Compound  Space group  Functional  Result
Sc2Se3 (scandium sesquiselenide)  #71  PET-OMAD-S (machine-learned potential)  Voigt–Reuss–Hill shear modulus 35.74 GPa; E_VRH 87.45 GPa; Poisson's ratio (Voigt–Reuss–Hill average) 0.224; polycrystalline longitudinal elastic wave velocity vl 4.662 km/s; transverse sound velocity vt of the polycrystalline aggregate 2.781 km/s; Debye temperature ΘD from the average sound velocity 320.0 K
Pd4Ti  #87  PET-MAD-S 1.6 (machine-learned potential)  Voigt–Reuss–Hill shear modulus 57.24 GPa; E_VRH 153.5 GPa; C11 218.2 GPa; C12 113.7 GPa; C13 143.0 GPa; C33 210.3 GPa